gaseous GeCl(OH) (name: chloro(hydroxo)germanium) was studied in binary-encounter-Bethe (BEB) theory on G0W0 levels//ωB97X-D3(BJ) (remark: not checked against measurements), where its peak position of the electron-impact ionization cross section equals 70 eV.

An O atom (bonded to 3 In and 1 Ga at 2.11 to 2.22 Å) in a-In–Ga–Zn–O with cation ratio In:Ga:Zn = 2:3:1 (sample 3, generated by quenching, no defect introduced) was studied in LAK on r2SCAN geometries (remark: such values missed their lab check; a learned potential made the glass; the sign means little, as η is near 1), where its ¹⁷O quadrupole coupling C_Q (eQV_zz/h) equals -2.18 MHz.

Within hybrid DFT (HSE06), S on Ge's site next to interstitial O in diamond-cubic Ge [Fd-3m] (at the measured lattice, charge +2, Cs symmetry, local vibrational mode: the highest of 3, an asymmetric Ge-O-Ge stretch) is found to have a harmonic wavenumber for a supercell of 64 lattice sites with single-k-point sampling of 879 cm^-1.

Within rev-vdW-DF2, adsorbed SiH4 → adsorbed SiH3 + adsorbed H on Rh(111) bearing 2.5 Me-amd ligands per nm² (1.57 nm² cell, Me-amd: N,N'-dimethylacetamidinate) (remark: this method missed its lab check on clean surfaces' barriers; a bond is so stretched that an adsorbate may be little more than its pieces; the path may rise further; only an estimate, as no saddle converged) is found to have an activation energy of the reverse reaction from the separately adsorbed products of 2.77 eV.

Mg:Hf0.5Zr0.5O2 in the antipolar Pbca phase, 6.25 cation% Mg, with compensating V_O on 3.12% of O sites (ε_xx = ε_yy = +2% referred to the polar phase's (111) plane, this phase's own lowest-energy orientation, one SQS realization, Hf15Zr15Mg2O62) was studied in r2SCAN+rVV10, where its mean Mg charge state from Bader partitioning, positive for electron loss equals 1.77 e, its mean Hf charge state from Bader partitioning, positive for electron loss equals 2.73 e, its mean Zr charge state from Bader partitioning, positive for electron loss equals 2.69 e and its mean O charge state from Bader partitioning, positive for electron loss equals -1.37 e.

Within r2SCAN+rVV10, the band of the O-H stretch of hydrogen-bonded OH bonded to two Al (the 3rd highest in wavenumber of 4 such; one mode per cell) at the reacting site after the step O-H* + (O)2HfCl2* → (O)3HfCl* + HCl (earlier: HfCl4 binds at O-H and loses Cl as HCl, then the grafted group loses Cl as HCl to another O-H) on hydroxylated α-Al2O3(0001), with 15.3 bridging OH per nm² (1.4 nm² cell) (remark: such values missed their lab check in r2SCAN+rVV10; the product may have lower forms; rough for a hydrogen-bonded group) is found to have a 0→1 transition wavenumber (Morse oscillator estimate) of 3517 cm^-1.

N(O)–H(i) in β-Ga2O3 (3-coordinate O site, mean O–Ga bond length 1.87 Å, spin-only moments 1 μB (charge +1) and 0 μB (charge 0), charge +1 in a higher-lying local minimum) was studied in HSE06 + one-dimensional multiphonon theory (remark: one charge is never the lowest (negative U); other routes probably dominate; such values missed their lab check badly, and real capture can be far faster), where its σ_n(T = 300 K) for direct multiphonon capture of an electron at a defect of charge +1 equals 1.4e-24 cm², its σ_n(T = 450 K) for direct multiphonon capture of an electron at a defect of charge +1 equals 3.9e-23 cm² and its nonradiative electron capture coefficient at 300 K, direct multiphonon emission, for a center initially in charge state +1 equals 3.2e-17 cm³/s.

Within r2SCAN molecular dynamics, a primary knock-on aluminum atom in hexagonal AlN [#186] (wurtzite phase, PKA bonded to 4 N, 192 atoms, T = 0 K, launched ~3° off [10-10] and 59° off the vector to a bonded neighbor, aimed to miss the N atom 3.6 Å ahead by 0.5 Å) is found to have a peak kinetic energy of any non-PKA atom (97.2 eV recoil) of 33.0 eV and a peak kinetic energy of any non-PKA atom (106 eV recoil) of 37.0 eV.

The reaction Zn-O + CH3OH → Zn-OCH3 + H-O of one molecule with one Zn-O bond in a-Zn2SiO4 (at one 3.34 Å bond picked for a low transition state, with the attacked Zn bonded to 3 O, and the leaving O to 1 Si and 2 Zn at angles of 65°, 113° and 139° to the bond, in the product) was studied in r2SCAN+rVV10 (remark: a learned potential made the glass; other bonds change too; the molecule splits at another bond first; the attacked bond doesn't fully break), where its distance between the attacked Zn and the leaving O equals 3.20 Å, its separation between the Zn under attack and the incoming molecule's O equals 1.96 Å, its distance between the attacking molecule's oxygen and the transferring hydrogen equals 2.54 Å and its O···H distance (leaving atom to transferred atom) equals 1.02 Å.

Within hybrid DFT (HSE06), H(i)–O(i) in 4H-SiC [#186] (net magnetization 1 μB (q = 0), 0 μB (q = -1), metastable geometry for q = -1) (remark: one charge is never the lowest (negative U); one charge would lose its carrier to a band; such values missed their lab check) is found to have a relaxation energy in charge state 0, from the equilibrium geometry of charge state -1 of 0.70 eV, a Huang–Rhys factor S for relaxation in charge state 0 from the geometry of charge state -1 of 20, an effective phonon frequency ħΩ for charge state 0 in the 0/-1 configuration coordinate diagram of 33 meV, an effective phonon frequency ħΩ for charge state -1 in the 0/-1 configuration coordinate diagram of 39 meV and an emission FWHM at 0 K for hole capture in charge state -1 of 0.43 eV.

the gas-phase ion-pair formation e⁻ + P(NMe2) → P⁻ + NMe2⁺ (rearranged) + e⁻ was studied in PBE0-D3(BJ)//ωB97X-D3(BJ) (remark: not checked against measurements), where its 0 K thermochemical threshold energy equals 7.93 eV.

plasma-free ALD of Ir on Ir(211) from IrCp(butadiene) with sequential O2 and H2 pulses (doses: 10 Pa for 2 s then 100 Pa for 10 s then 100 Pa for 10 s, with 5 s purges) was studied in a mean-field microkinetic model on rev-vdW-DF2 (worse than guessing on published processes) (remark: this model missed its lab check; every site acts as a step edge in the model; the precursor already loosens a ligand as it lands; the model has no sink for the precursor's carbon, so any that stays limits growth; etching; that may be false, as this functional puts deposition too far uphill; the outcome rests on a by-product's vapour pressure, which is very unsure; etching may be this functional's error), where its net Ir GPC at 400 °C equals -1.1 atoms/nm².

Within rev-vdW-DF2 on r2SCAN+rVV10 geometries, isolated Ti atom on substrate-free 1T-ZrS2 single layer with a cross-layer S vacancy pair on nearest-neighbour top and bottom sites (remark: not checked against measurements; the empty opening is metastable; assumes that the spin changes freely) is found to have an activation energy for penetration of the sheet from the site where it lands of 1.34 eV.

Pt(Si)–Se(Si) in diamond cubic Si [#227] (μ_tot(q = +1) = 1 μB, μ_tot(q = 0) = 2 μB) was studied in DFT (r2SCAN) (remark: the spin is unsure; such values missed their lab check), where its relaxation energy in charge state +1, from the equilibrium geometry of charge state 0 equals 0.09 eV, its Huang–Rhys factor S for relaxation in charge state +1 from the geometry of charge state 0 equals 4.2, its effective phonon frequency ħΩ for charge state +1 in the +1/0 configuration coordinate diagram equals 21 meV, its relaxation energy in charge state 0, from the equilibrium geometry of charge state +1 equals 0.10 eV, its Huang–Rhys factor S for relaxation in charge state 0 from the geometry of charge state +1 equals 4.9 and its effective phonon frequency ħΩ for charge state 0 in the +1/0 configuration coordinate diagram equals 20 meV.

Within LAK on r2SCAN geometries, ZnTe (F-43m) with 6.25% of the Te atoms replaced by P (1.1×10²¹ cm⁻³) (non-SOC calculation, ordered array of charge-neutral dopants, undoped r2SCAN+rVV10 cell parameters) (remark: the same calculation in HSE06 missed its lab check) is found to have a calculated band gap change of the undoped host at the same hole concentration in a jellium background of 0.005 eV, a blue shift of the absorption edge of the undoped host at the same hole concentration in jellium of 0.458 eV, an optical effective mass m*_opt of the dopant-free host with as many holes and a uniform neutralizing background of 0.552 m₀ and an unscreened free-carrier plasma energy of the dopant-free host under p-type jellium doping to the same carrier concentration of 1.67 eV.

Within HSE06 on r2SCAN geometries, an extra Sn atom in silicon-rich hydrogenated amorphous silicon nitride (SiN:H) with 13% H (mean over cells' lowest sites) (remark: not checked against measurements; the glass is a bond-switching model; a charge between them is left out, as it didn't stay on the guest; inside a band) is found to have a (4+/2+) defect level above the top of the valence band of -0.31 eV.